DFT results

Compound  Symmetry  System  Method  Remark  Result
orthorhombic BCaGaO₄  Ccc2  self-trapped hole (STH)  DFT (r2SCAN)  -  E_ST 1.03 eV; trap level above the valence band edge 2.38 eV; structural distortion energy ΔE_dist 1.35 eV; hopping energy barrier E_hop 0.20 eV
monoclinic O₂Sc  C2/m  self-trapped hole (STH)  DFT (r2SCAN)  -  E_ST 0.62 eV; trap level above the valence band edge 1.65 eV; structural distortion energy ΔE_dist 1.03 eV; hopping energy barrier E_hop 0.20 eV
orthorhombic AsSbSe₃  Pnma  self-trapped hole (STH)  r²SCAN+rVV10  no self-trapped carrier was found  E_ST 0.00 eV
tetragonal AgMgSb  I-4c2  self-trapped hole (STH)  DFT (r2SCAN)  no self-trapped carrier was found  E_ST 0.00 eV